DFT results

rhombohedral HLiSeZn in No. 166; HSE; average volume per atom 16.3 Å3/atom